compound  symmetry  case  functional  remark  result
tetragonal CoTa$_{4}$W$_{5}$  P4/mmm  constrained to the Nb$_{5}$Ta$_{4}$Co lattice  PBEsol+DMFT  -  maximum dynamically screened moment of a d shell in the paramagnetic state 1.048 μB; largest unscreened (instantaneous) d-shell local moment 1.694 μB; mass enhancement m*/m 1.924
PtNiAl2  P4/mmm  -  PBEsol+DMFT  -  maximum dynamically screened moment of a d shell in the paramagnetic state 0.043 μB; largest unscreened (instantaneous) d-shell local moment 0.930 μB; mass enhancement m*/m 1.079
Co3Ni  P4/mmm  -  PBEsol+DMFT  -  maximum dynamically screened moment of a d shell in the paramagnetic state 0.787 μB; largest unscreened (instantaneous) d-shell local moment 1.612 μB; mass enhancement m*/m 2.170
TaFeAs  P-62m  -  PBEsol+DMFT  -  maximum dynamically screened moment of a d shell in the paramagnetic state 0.540 μB; largest unscreened (instantaneous) d-shell local moment 1.796 μB; mass enhancement m*/m 1.688
MAX-phase GaTi$_{2}$N  -  uniaxial [1$\bar{1}$00] strain of +0.8%  PBEsol+DMFT  -  maximum dynamically screened moment of a d shell in the paramagnetic state 0.105 μB; largest unscreened (instantaneous) d-shell local moment 1.549 μB; mass enhancement m*/m 1.176
tetragonal MnSrP$_{2}$  I4/mmm  1.5 GPa  PBEsol+DMFT  -  maximum dynamically screened moment of a d shell in the paramagnetic state 1.732 μB; largest unscreened (instantaneous) d-shell local moment 2.512 μB
orthorhombic AlRu$_{2}$B$_{2}$  Cmmm  -  PBEsol+DMFT  -  maximum dynamically screened moment of a d shell in the paramagnetic state 0.041 μB; largest unscreened (instantaneous) d-shell local moment 1.474 μB; mass enhancement m*/m 1.112
monoclinic CoFe$_{3}$  P2/m  -  PBEsol+DMFT  -  maximum dynamically screened moment of a d shell in the paramagnetic state 1.884 μB; largest unscreened (instantaneous) d-shell local moment 2.400 μB
CaRuNi3O8  R-3m  -  PBEsol+DMFT  -  maximum dynamically screened moment of a d shell in the paramagnetic state 2.175 μB; largest unscreened (instantaneous) d-shell local moment 2.566 μB
cubic NiCoRu$_{6}$  Pm$\bar{3}$  -  PBEsol+DMFT  -  maximum dynamically screened moment of a d shell in the paramagnetic state 0.568 μB; largest unscreened (instantaneous) d-shell local moment 1.619 μB; mass enhancement m*/m 1.466
trigonal VMoW$_{2}$Te$_{8}$  P3m1  +1.5% isotropic strain within the (0001) plane  PBEsol+DMFT  -  maximum dynamically screened moment of a d shell in the paramagnetic state 0.818 μB; largest unscreened (instantaneous) d-shell local moment 2.030 μB; mass enhancement m*/m 1.706
orthorhombic Co$_{5}$W  Amm2  constrained to the WIr$_{5}$ lattice  PBEsol+DMFT  -  maximum dynamically screened moment of a d shell in the paramagnetic state 1.474 μB; largest unscreened (instantaneous) d-shell local moment 1.856 μB; mass enhancement m*/m 3.885
MnFeZrGe2  I-4m2  +3% biaxial strain in the (110) plane  PBEsol+DMFT  -  maximum dynamically screened moment of a d shell in the paramagnetic state 2.749 μB; largest unscreened (instantaneous) d-shell local moment 3.081 μB
monoclinic Sn$_{2}$Au$_{3}$Co$_{3}$  Pm  uniaxial [010] strain of +2%  PBEsol+DMFT  -  maximum dynamically screened moment of a d shell in the paramagnetic state 0.698 μB; largest unscreened (instantaneous) d-shell local moment 1.524 μB; mass enhancement m*/m 2.162
cubic NbCrBa$_{2}$O$_{6}$  Fm$\bar{3}$m  uniaxial [111] strain of +0.8%  PBEsol+DMFT  not the ground state  maximum dynamically screened moment of a d shell in the paramagnetic state 2.885 μB; largest unscreened (instantaneous) d-shell local moment 3.045 μB
tetragonal ordered Pd$_{5}$Al$_{0.5}$Ga$_{0.5}$As  I4/mmm  -  PBEsol+DMFT  -  maximum dynamically screened moment of a d shell in the paramagnetic state 0.026 μB; largest unscreened (instantaneous) d-shell local moment 0.741 μB; mass enhancement m*/m 1.032